Simulation summary

According to LDA on r2SCAN+rVV10 geometries, a slab model of the tetragonal HfO2 (100) surface (P42/nmc, free-standing, 8 cation layers) (indexed on a 3.6 × 3.6 × 5.2 Å cell, with 3 × (O replaced by NH) on each face per 37 Å² cell) (remark: not checked against measurements) has a bulk energy difference ΔE, parent phase minus monoclinic (P21/c) phase of 114.6 meV per cation.

According to PBEsol on r2SCAN+rVV10 geometries, a slab model of the tetragonal ZrO2 (110) surface (P42/nmc, free-standing, 6 cation layers) (indexed on a 3.6 × 3.6 × 5.2 Å cell, with 1 × (3 O replaced by 2 N) on each face per 26 Å² cell) (remark: not checked against measurements) has a bulk energy difference ΔE, parent phase minus monoclinic (P21/c) phase of 78.7 meV per cation.

At the LDA on r2SCAN+rVV10 geometries level, a slab model of the tetragonal Hf0.5Zr0.5O2 (001) surface (P42/nmc, free-standing, 6 cation layers) (indexed on a 3.6 × 3.6 × 5.2 Å cell, Hf and Zr in alternate planes, with 3 H2O taken up on each face per 26 Å² cell) (remark: not checked against measurements) shows a bulk energy difference ΔE, parent phase minus monoclinic (P21/c) phase of 84.5 meV per cation.